Within PET-OMat-S (machine-learned potential), MoReO6 in P4/mmm is found to have a shear modulus (Hill average) of 132.8 GPa, a Young's modulus (Hill average) of 329.7 GPa, an elastic constant C11 of 563.0 GPa, an elastic constant C12 of 45.88 GPa, an elastic constant C13 of 37.98 GPa and an elastic constant C33 of 545.2 GPa. Within PET-OMat-S+D3(BJ) (machine-learned potential), ordered InP0.25As0.75 in R3m is found to have a shear modulus (Hill average) of 26.58 GPa, a Young's modulus (Hill average) of 68.76 GPa, an elastic constant C11 of 97.03 GPa, an elastic constant C12 of 37.34 GPa, an elastic constant C13 of 31.57 GPa and an elastic constant C33 of 104.6 GPa. Sn2ZrBa3O9 in P4/mmm was studied in MACE-MPA-0 (machine-learned potential), where its shear modulus (Hill average) equals 82.36 GPa, its Young's modulus (Hill average) equals 205.9 GPa, its elastic constant C11 equals 254.0 GPa, its elastic constant C12 equals 76.47 GPa, its elastic constant C13 equals 78.71 GPa and its elastic constant C33 equals 259.2 GPa. Pt2HfBa in Amm2 was studied in PET-OMAD-S (machine-learned potential), where its shear modulus (Hill average) equals 14.55 GPa, its Young's modulus (Hill average) equals 40.72 GPa, its Poisson's ratio (Hill average) equals 0.399, its longitudinal speed of sound in a polycrystal equals 2.724 km/s, its transverse speed of sound in a polycrystal equals 1.116 km/s and its elastic Debye temperature equals 128.5 K. Within PET-OMAD-S (machine-learned potential), ordered Sc0.6In0.4N in I4/mmm is found to have a shear modulus (Hill average) of 121.4 GPa, a Young's modulus (Hill average) of 299.5 GPa, an elastic constant C11 of 374.5 GPa, an elastic constant C12 of 74.73 GPa, an elastic constant C13 of 121.2 GPa and an elastic constant C33 of 305.7 GPa. FePd in Pm-3m was studied in EAM (force field) (remark: not the ground state), where its shear modulus (Hill average) equals 42.67 GPa, its Young's modulus (Hill average) equals 118.1 GPa, its elastic constant C11 equals 186.7 GPa, its elastic constant C12 equals 162.0 GPa and its elastic constant C44 equals 91.28 GPa. Within PET-OMat-S (machine-learned potential), L12 Pt3Ti is found to have a shear modulus (Hill average) of 102.9 GPa, a Young's modulus (Hill average) of 268.4 GPa, an elastic constant C11 of 323.6 GPa, an elastic constant C12 of 180.2 GPa, an elastic constant C44 of 131.1 GPa and a Poisson's ratio (Hill average) of 0.304. FeZnLaO4 in R3m was studied in PET-OMat-S (machine-learned potential), where its shear modulus (Hill average) equals 42.74 GPa, its Young's modulus (Hill average) equals 115.1 GPa, its elastic constant C11 equals 168.7 GPa, its elastic constant C12 equals 89.02 GPa, its elastic constant C13 equals 111.2 GPa and its elastic constant C33 equals 172.6 GPa.